Computed values

detailed balance with unit sticking on RPBE//rev-vdW-DF2 predicts that CH3Cl on N-terminated ε-TaN(10-11) (remark: the same calculation in rev-vdW-DF2 missed its lab check on binding energies) has a common logarithm of the desorption rate coefficient k_des in s⁻¹ at 200 °C of 11.1, a common logarithm of the desorption rate coefficient k_des in s⁻¹ at 300 °C of 11.8 and a common logarithm of the desorption rate coefficient k_des in s⁻¹ at 400 °C of 12.2.
optB88-vdW//rev-vdW-DF2 gives cyclo[C(CH2CH3)CH2CH2CH2CH]* + * → cyclo[C(CH2CH3)CH2CH2CHCH]* + H* over Rh(111) (remark: the same calculation in rev-vdW-DF2 missed its lab check) an ETS − EIS, with the adsorbed reactant as initial state of 0.43 eV and a TS energy vs. gas-phase reactant of -0.99 eV.